DFT results

At the transition-state theory on r²SCAN+rVV10 level, the reaction Cl* + Hf(NEtMe)4 → NEtMe* + HfCl(NEtMe)3 (Hf(NEtMe)4 = tetrakis(ethylmethylamido)hafnium) on chlorinated monoclinic HfO2(-111), with 2.3 terminal Cl and 6.9 bridging Cl per nm² (1.31 nm² cell, gas at 10 Pa) (remark: this method missed its lab check on sticking probabilities; includes the strain of a crowded layer) shows an activation energy for reaction out of the adsorbed state from the Arrhenius equation at 250 °C of 1.66 eV, a lg(A/s⁻¹) for the forward reaction of the adsorbed reactant, T = 250 °C of 9.6, a log10 of the forward rate constant from the adsorbed state (s⁻¹) at 250 °C of -6.5, a log10 k_r (reverse reaction, k_r in s⁻¹) at 250 °C of -4.6 and a base-10 logarithm of the reactive sticking coefficient, 250 °C of -18.8.